Simulation summary

Crystal  Symmetry  System  Theory  Remark  ΔH<sub>f</sub> [eV atom⁻¹]
Zr<sub>2</sub>Ti<sub>2</sub>Si<sub>3</sub>GeTe<sub>4</sub>  #5  -  rev-vdW-DF2  doubtful: it includes the strain energy of another functional's geometry  -0.71
B<sub>3</sub>Al<sub>4</sub>As<sub>6</sub>P  #44  -  DFT-HSE06  doubtful: it includes the strain energy of another functional's geometry  -0.23
Cs<sub>2</sub>SnCl<sub>3</sub>Br  #107  -  MACE-MPA-0 (machine-learned potential)  -  -1.68
LiAg<sub>2</sub>  #227  -  DFT (LDA)  -  -0.07
WCo<sub>3</sub>  #187  -  PET-OMat-S (machine-learned potential)  -  0.21
Mg2Ag3Cd3  P-6m2  -  DFT (LDA)  doubtful: it includes the strain energy of another functional's geometry  -0.15
PdPt<sub>5</sub>Ge<sub>3</sub>  #38  -  DFT-HSE06  -  -0.59
SnGePb<sub>4</sub>  #164  -  BLYP  doubtful: it includes the strain energy of another functional's geometry  0.14
FeAu  #166  FM state  DFT-r2SCAN  -  0.22
Mg<sub>2</sub>Hg<sub>2</sub>SSe<sub>3</sub>  #160  -  WC  doubtful: it includes the strain energy of another functional's geometry  -0.81
cesium uranium iodide Cs₂UI₆  P-3m1, no. 164  -  PET-OMat-S (machine-learned potential)  -  -1.35
BaBi2  P21/m  -  r2SCAN+SOC  -  -0.81